DFT results

SrHgF3 (strontium mercury fluoride) (R3c)
functional: r2SCAN
density of states within about 0.2 eV of the Fermi level: 0.394 states/eV per atom

AlSb (aluminum antimonide) (P4/mmm)
functional: PBEsol
remark: doubtful
density of states within about 0.2 eV of the Fermi level: 0.487 states/eV per atom
mean Fermi velocity: 9.333 10⁵ m/s

CoNiSi2 (cobalt nickel silicide) (P2_1), +3% [001] uniaxial strain
functional: r2SCAN
density of states within about 0.2 eV of the Fermi level: 0.385 states/eV per atom

intermetallic ScAg (Pm-3m), at the lattice parameters of LaAg
functional: PW91
density of states within about 0.2 eV of the Fermi level: 1.207 states/eV per atom

intermetallic TaPd3 (Pm-3m), at the lattice parameters of TaRh3
functional: PBEsol
density of states within about 0.2 eV of the Fermi level: 1.498 states/eV per atom
mean Fermi velocity: 2.266 10⁵ m/s

Fe5Ni (Cmmm), +2.25% shear strain between [100] and [010]
functional: PBE
density of states within about 0.2 eV of the Fermi level: 0.946 states/eV per atom
spin polarisation near the Fermi level: -42.78 %
largest spin moment on one atom: 2.705 μB
energy relative to the unstrained cell: 1.042 meV/atom
shear stress: 1.225 GPa

V2S5 (vanadium sulfide) (P2/m), under 3 GPa pressure
functional: PBEsol
density of states within about 0.2 eV of the Fermi level: 0.641 states/eV per atom

intermetallic MoPtNiAl3 (Amm2), at the lattice parameters of CoPtNiAl3
functional: PBEsol
density of states within about 0.2 eV of the Fermi level: 0.550 states/eV per atom